Calculated properties

Compound & Case & Theory & Remark & Result \\
\hline
Cl_O defect in melt-quenched amorphous InGaZnO$_{4}$ (quench rate: 270 K/ps) & at an O site originally bonded to Ga at 1.90 Å, Ga at 2.04 Å, In at 2.12 Å, In at 2.30 Å & r2SCAN & a learned potential made the glass; not checked against measurements; one site in one model; includes a lasting rearrangement of the glass & Fermi level, counted upwards from the conduction band minimum, at which the ion takes two electrons and parts into a neutral O vacancy and a distant ion (charge +1) 0.45 eV \\
2H-MoS$_{2}$ & carbon substitutional on sulfur complexed with a sulfur vacancy (C$_\text{S}$–V$_\text{S}$), 2H polytype, at the measured lattice, charge 0, C3v symmetry, atom: the defect's C, with 3 Mo as neighbours & r2SCAN & - & highest single-atom vibrational wavenumber with all other atoms frozen 716 1/cm; ν̃_E (intermediate-stiffness axis, all other atoms fixed) 711 1/cm; ν̃_E (softest axis, all other atoms fixed) 478 1/cm \\
non-crystalline SiO$_{2}$ with 1 mol of OH per 6 mol of Si (simulation cell Si$_{36}$O$_{75}$H$_{6}$) & reaction Si-OH + CH3OH → Si-OCH3 + H2O of one molecule with one Si-OH bond, at one 1.61 Å bond picked as typical, with the attacked Si bonded to 4 O, and the leaving O to 1 H and 1 Si at an angle of 123° to the bond & transition-state theory on r2SCAN+rVV10 & not checked against measurements; the glass is a bond-switching model; other bonds change too; no tunnelling or back reaction & base-10 logarithm of the per-bond reaction rate in s⁻¹ under equilibrium with the gas phase (p = 1 bar, T = 400 °C) -4.0; base-10 logarithm of the per-bond reaction rate in s⁻¹ under equilibrium with the gas phase (p = 1 bar, T = 900 °C) -0.6 \\
zincblende CdS & lead substitutional on cadmium (Pb$_\text{Cd}$), with the pure elements as reservoirs & rev-vdW-DF2 with HSE06 band edges & not checked against measurements & E$_{form}$ (E$_{F}$ at midgap) 0.95 eV; lowest-formation-energy charge state at midgap 0.00 e \\
Al-doped 180° (100) domain wall (Al on the Zr site) in the polar orthorhombic Pca2_1 phase of ZrO$_{2}$ & with the tetragonal pattern kept and the polar layers in register, charge -1, defect at (0, 0, 0) of the non-polar parent's cell, one defect per 51 Å² of wall & r2SCAN on r2SCAN+rVV10 geometries & not checked against measurements; the fixed cell favours places midway through a step; the wall is held partway through a step, so it depends on the defects' spacing; uncorrected for its images' field, which can attract the wall & E$_{b}$ to the domain wall (positive if attractive) 0.127 eV \\
OH⁻-induced splitting of the Ti–N bond in the oxidized titanium nitride surface model TiF$_{3}$-NH$_{2}$ under aqueous conditions & 3 further explicit waters, etchant at 1 mol/L, hydrolysis & ωB97M-V/C-PCM//B3LYP-D4 & this method missed its lab check; the change with temperature is unreliable; the metal has fewer neighbors than in many solids, so may react far more easily than its film; the metal may hold too few waters; ωB97M-V's barriers on metals are below measured ones & lg(k/s⁻¹) per bond from Eyring theory at 80 °C and c(etchant) = 1 mol/L 9.5 \\
Au at the Ru(0001)/O-terminated α-quartz SiO$_{2}$(0001) coincidence interface & one solute atom per 0.82 nm², matched at 13:4 surface cells, rotated by 13.9°, SiO2 strained by -0.9% and -0.9% & r2SCAN & not checked against measurements; an idealized interface, with no sites tried inside the SiO2; the fracture surfaces are metastable; the bare oxygen-rich face may have a lower form & free-surface segregation energy of a solute from a substitutional site in bulk Ru to the Ru fracture surface (negative if bound) -1.75 eV \\
2H-WSe2 (P63/mmc) with V on 12.5% of the W sites (2.0×10²¹ cm⁻³) & bulk layered crystal, periodic array of neutral dopants, at the undoped r2SCAN+rVV10 lattice, no spin-orbit coupling & r2SCAN on r2SCAN+rVV10 geometries & not checked against measurements & V character of the CBM 18 %; minority-spin CBM minus majority-spin CBM 0.079 eV \\